| crystal | symmetry | method | remark | result |
|---|---|---|---|---|
| BaZn2Sb2 | #164 | PET-OMAD-S (machine-learned potential) | - | elastic constant C44 1.38 GPa; Poisson's ratio (Hill average) 0.416 |
| Zr3Ir2AuAl3 | #189 | PET-MAD-S 1.6 (machine-learned potential) | - | elastic constant C44 102.1 GPa; Poisson's ratio (Hill average) 0.308; longitudinal speed of sound in a polycrystal 4.977 km/s; transverse speed of sound in a polycrystal 2.622 km/s; elastic Debye temperature 335.1 K |
| Pt4Si | #129 | SevenNet-0 (machine-learned potential) | - | elastic constant C44 50.06 GPa; Poisson's ratio (Hill average) 0.406; longitudinal speed of sound in a polycrystal 4.115 km/s; transverse speed of sound in a polycrystal 1.634 km/s; elastic Debye temperature 219.9 K |
| SrPtZn | #187 | MACE-MPA-0 (machine-learned potential) | - | elastic constant C44 24.32 GPa; Poisson's ratio (Hill average) 0.322; longitudinal speed of sound in a polycrystal 3.274 km/s; transverse speed of sound in a polycrystal 1.677 km/s; elastic Debye temperature 193.2 K |
| Y3Rh2PdIn3 | #189 | PET-MAD-S 1.6 (machine-learned potential) | - | elastic constant C44 51.91 GPa; Poisson's ratio (Hill average) 0.352; longitudinal speed of sound in a polycrystal 4.101 km/s; transverse speed of sound in a polycrystal 1.962 km/s; elastic Debye temperature 237.3 K |
| Pd3AgCu2 | #164 | PET-OMAD-S (machine-learned potential) | - | elastic constant C44 48.60 GPa; Poisson's ratio (Hill average) 0.342; longitudinal speed of sound in a polycrystal 4.675 km/s; transverse speed of sound in a polycrystal 2.289 km/s; elastic Debye temperature 318.2 K |
| HgBi2 | #164 | PET-MAD-S 1.6 (machine-learned potential) | - | elastic constant C44 10.55 GPa; Poisson's ratio (Hill average) 0.300; longitudinal speed of sound in a polycrystal 1.968 km/s; transverse speed of sound in a polycrystal 1.052 km/s; elastic Debye temperature 108.6 K |
| Mn2AlSi | #123 | PET-OMat-S (machine-learned potential) | - | elastic constant C44 97.14 GPa; Poisson's ratio (Hill average) 0.299; longitudinal speed of sound in a polycrystal 6.827 km/s; transverse speed of sound in a polycrystal 3.652 km/s; elastic Debye temperature 532.0 K |
| CoAg3Cu2 | #156 | PET-OMat-S (machine-learned potential) | - | elastic constant C44 28.53 GPa; Poisson's ratio (Hill average) 0.364; longitudinal speed of sound in a polycrystal 4.080 km/s; transverse speed of sound in a polycrystal 1.887 km/s; elastic Debye temperature 257.7 K |
| NbNiAl2 | #123 | PET-OMat-S (machine-learned potential) | - | elastic constant C44 112.3 GPa; Poisson's ratio (Hill average) 0.264; longitudinal speed of sound in a polycrystal 6.744 km/s; transverse speed of sound in a polycrystal 3.820 km/s; elastic Debye temperature 520.1 K |
| Al2PBi | #122 | PET-MAD-S 1.6 (machine-learned potential) | - | elastic constant C44 44.22 GPa; Poisson's ratio (Hill average) 0.263; longitudinal speed of sound in a polycrystal 4.691 km/s; transverse speed of sound in a polycrystal 2.660 km/s; elastic Debye temperature 298.5 K |
| HfPtGa6 | #166 | SevenNet-l3i5 (machine-learned potential) | doubtful: it relaxed to a cell whose proportions differ from the given one's by over 8% | elastic constant C44 7.97 GPa; Poisson's ratio (Hill average) 0.411 |